Simulation summary

- Ca2AlVO5 (space group Cm): r2SCAN+U enthalpy of formation -3.16 eV atom⁻¹
- O9P3RbZn (space group R3): r2SCAN meta-GGA enthalpy of formation -2.31 eV atom⁻¹
- Cs2Se7Sn3 (space group C2): r2SCAN+rVV10 enthalpy of formation -0.72 eV atom⁻¹
- HfLa2MgO6 (space group I4/m): DFT (PBE) enthalpy of formation -3.27 eV atom⁻¹
- AsCr2O6Sb (space group P-3): r2SCAN meta-GGA enthalpy of formation -1.89 eV atom⁻¹
- F3KNb (space group Pm-3m): r2SCAN meta-GGA enthalpy of formation -2.57 eV atom⁻¹
- CuHfPt4 (space group P4/mmm): DFT (PBE) enthalpy of formation -0.76 eV atom⁻¹
- Pd2Sb (space group P2_1/m), nonmagnetic calculation: r2SCAN meta-GGA enthalpy of formation -0.43 eV atom⁻¹
- LiTe2Y (space group I-42d): HSEsol enthalpy of formation -1.26 eV atom⁻¹
- frankdicksonite (BaF2): PBE0 enthalpy of formation -4.07 eV atom⁻¹; vs expt.: formation enthalpy -1207.1 kJ/mol, or -4.1703 eV/atom (298 K)
- CoLiSi2 (space group Fm-3m): r2SCAN meta-GGA enthalpy of formation -0.20 eV atom⁻¹
- O6PbSb2 (space group P-31m): DFT (PBE) enthalpy of formation -1.37 eV atom⁻¹
- CNTi2 (space group P4/mmm): r2SCAN meta-GGA enthalpy of formation -1.50 eV atom⁻¹
- B2O2S (space group R3): DFT (PBE) enthalpy of formation -1.68 eV atom⁻¹
- B2NaO6P (space group P2_1): r2SCAN meta-GGA enthalpy of formation -2.42 eV atom⁻¹
- Cs3TaTe4 (space group Cmc2_1): DFT (PBE) enthalpy of formation -0.84 eV atom⁻¹
- YbCuPb (space group P63/mmc): r2SCAN meta-GGA enthalpy of formation -0.38 eV atom⁻¹
- LuCoSi2 (space group Cmcm): r2SCAN meta-GGA enthalpy of formation -0.70 eV atom⁻¹
- HfTc2Sb (space group Fm-3m): r2SCAN+rVV10 enthalpy of formation -0.38 eV atom⁻¹
- InTi3 (space group Pm-3m): DFT (PBE) enthalpy of formation -0.12 eV atom⁻¹
- BiLaO6Ra2 (space group R3): r2SCANh enthalpy of formation -2.38 eV atom⁻¹
- rhombohedral BaO3Ti (space group R3m): DFT (PBEsol) enthalpy of formation -3.22 eV atom⁻¹; vs expt.: BaO3Ti (P4mm): formation enthalpy -1659.8 kJ/mol (298 K)
- AlI6Sb (space group C2/c): r2SCAN+rVV10 enthalpy of formation -0.52 eV atom⁻¹
- Y2MnRhO6 (space group P21/c): DFT (PBE) enthalpy of formation -2.38 eV atom⁻¹
- Cd2CoFeO6 (space group P2_1/c): r2SCAN+U enthalpy of formation -1.14 eV atom⁻¹
- CuF4K (space group C2/m): r2SCAN meta-GGA enthalpy of formation -2.20 eV atom⁻¹
- As3RbZn4 (space group R-3m): DFT (PBE) enthalpy of formation -0.28 eV atom⁻¹
- AgGdO4Ti (space group Pnma): r2SCAN+U enthalpy of formation -2.79 eV atom⁻¹
- N2OSi2 (space group Imm2): r2SCAN+rVV10 enthalpy of formation -1.83 eV atom⁻¹; vs expt.: N2OSi2 (sinoite, Cmc21): formation enthalpy -1.84 eV/atom (298.15 K)
- Ag2F6Na (space group P1): r2SCAN meta-GGA enthalpy of formation -1.63 eV atom⁻¹
- Mn3Si (space group I4/mmm): r2SCAN meta-GGA enthalpy of formation -0.28 eV atom⁻¹; vs expt.: Mn3Si (Fm-3m): formation enthalpy -0.356 eV/atom (298 K)
- As2Cu2Sr (space group I4/mmm): r2SCAN meta-GGA enthalpy of formation -0.61 eV atom⁻¹